Simulation summary

Q: What does r²SCAN give for GaCo$_7$ (Fm$\bar{3}$m)?
A: The unscreened plasma energy of free electrons is 4.42 eV, the lowest plasmon is 12.81 eV, the plasmonic quality −ε1/ε2 at 633 nm is 0.58, the sunlight absorbed by an opaque piece is 32 %, the daylight through a 10 nm film is 25 % and the mean interband ε2 from 800 to 2500 nm is 59.

Q: What does r²SCAN give for PdCa$_4$O$_6$ (R$\bar{3}$c)?
A: The mean Bader basin volume (Ca) is 11.6 Å³, the mean Bader basin volume (Pd) is 10.4 Å³ and the mean Bader basin volume (O) is 13.7 Å³.